{"compound": "single Ni atom on free-standing graphene with a mono-H-terminated divacancy (4 rim atoms, one H each)", "method": "rev-vdW-DF2 on r2SCAN+rVV10 geometries", "remark": "not checked against measurements; leaving the opening costs more", "barrier to pass through the sheet from its deepest site [eV]": 0.74}
{"compound": "one Ca atom on free-standing pristine monolayer 1T-SnS2", "method": "HSE06+rVV10 on r2SCAN+rVV10 geometries", "remark": "not checked against measurements", "barrier to pass through the sheet from its deepest site [eV]": 3.19}
{"compound": "single Al atom on free-standing ML 1H-MoS2 with a pair of nearest-neighbour vacant S columns", "method": "HSE06+rVV10 on r2SCAN+rVV10 geometries", "remark": "not checked against measurements; leaving the opening costs more", "barrier to pass through the sheet from its deepest site [eV]": 1.02}
{"compound": "single Nb atom on a pristine 2D GaSe sheet, one monolayer thick and freestanding", "method": "HSE06+rVV10 on r2SCAN+rVV10 geometries", "remark": "not checked against measurements; the top is a crossing of two electronic states; the highest hop lies on one face, not in the crossing", "barrier to pass through the sheet from its deepest site [eV]": 2.45}
{"compound": "lone Ta atom on a substrate-free pristine 1T-TiS2 single layer", "method": "rev-vdW-DF2 on r2SCAN+rVV10 geometries", "remark": "not checked against measurements; a lower state that displaces an atom of the sheet isn't counted", "barrier to pass through the sheet from its deepest site [eV]": 1.66}
{"compound": "one Nb atom on free-standing pristine monolayer InSe", "method": "RPBE on r2SCAN+rVV10 geometries", "remark": "not checked against measurements; the highest hop lies on one face, not in the crossing; a lower state that displaces an atom of the sheet isn't counted", "barrier to pass through the sheet from its deepest site [eV]": 0.63}
{"compound": "single Ir adatom on free-standing pristine monolayer 1H-WSe2 under 4% biaxial tensile strain", "method": "r2SCAN+rVV10", "remark": "not checked against measurements", "barrier to pass through the sheet from its deepest site [eV]": 1.90}
{"compound": "lone Re atom on a substrate-free pristine 1T-PtSe2 single layer", "method": "RPBE on r2SCAN+rVV10 geometries", "remark": "not checked against measurements; may not be converged", "barrier to pass through the sheet from its deepest site [eV]": 1.16}
{"compound": "single Mo atom on S-deficient freestanding monolayer 1T-PtS2, with a closest pair of S atoms removed from the top and bottom surfaces", "method": "rev-vdW-DF2 on r2SCAN+rVV10 geometries", "remark": "not checked against measurements; the empty opening is metastable; assumes that the spin changes freely; leaving the opening costs more; a lower state that displaces an atom of the sheet isn't counted", "barrier to pass through the sheet from its deepest site [eV]": 1.01}
{"compound": "one Sc atom on free-standing monolayer 1T-ZrS2 with one S vacancy in the upper face", "method": "HSE06+rVV10 on r2SCAN+rVV10 geometries", "remark": "not checked against measurements; may not be converged", "barrier to pass through the sheet from its deepest site [eV]": 2.00}
{"compound": "one Sc atom on free-standing pristine monolayer 1T-PtSe2", "method": "HSE06+rVV10 on r2SCAN+rVV10 geometries", "remark": "not checked against measurements; may not be converged", "barrier to pass through the sheet from its deepest site [eV]": 1.59}
{"compound": "one Mo atom on free-standing pristine monolayer 1H-MoS2, at 6% biaxial tension", "method": "r2SCAN+rVV10", "remark": "not checked against measurements; may not be converged; assumes that the spin changes freely", "barrier to pass through the sheet from its deepest site [eV]": 2.06}
{"compound": "one Cu atom on a free-standing GaSe monolayer missing one Se atom from its upper face", "method": "HSE06+rVV10 on r2SCAN+rVV10 geometries", "remark": "not checked against measurements; leaving the opening costs more", "barrier to pass through the sheet from its deepest site [eV]": 1.44}
{"compound": "one V atom on a free-standing 1H-MoS2 sheet with an isolated Mo vacancy", "method": "rev-vdW-DF2 on r2SCAN+rVV10 geometries", "remark": "not checked against measurements; leaving the opening costs more", "barrier to pass through the sheet from its deepest site [eV]": 6.04}
{"compound": "one Cu atom on a free-standing 1H-TaS2 sheet with an isolated Ta vacancy", "method": "rev-vdW-DF2", "remark": "not checked against measurements; leaving the opening costs more", "barrier to pass through the sheet from its deepest site [eV]": 0.73}
{"compound": "one In atom on a free-standing 1H-TaS2 sheet with an isolated Ta vacancy", "method": "rev-vdW-DF2", "remark": "not checked against measurements; the highest hop lies on one face, not in the crossing", "barrier to pass through the sheet from its deepest site [eV]": 1.74}